Task: estimate the r2SCAN meta-GGA result for Al2NbSe8Ta (Immm, No. 71).
Answer: density 5.705 g/cm³, mean distance to the nearest neighbour 2.499 Å, lattice constant a 7.260 Å, lattice constant b 8.498 Å, lattice constant c 9.054 Å and mean distance from the Se site to its 3 nearest neighbours 2.557 Å

Task: estimate the GGA-PBEsol result for NbS4W2 (C2/m, No. 12).
Answer: density of states within about 0.2 eV of the Fermi level 0.465 states/eV per atom

Task: estimate the r2SCAN+D3(BJ) result for zinc hexafluorotitanate (ZnTiF6) (Fm-3m, No. 225) (remark: doubtful).
Answer: hole mass (harmonic mean over directions) 1.226 m_e

Task: estimate the r2SCAN+D3(BJ) result for 1T-tantalum diselenide (P-3m1, No. 164) (ε = +2% along [1-100], all other strain components zero) (remark: without LO-TO splitting).
Answer: highest zone-center phonon 264 cm⁻¹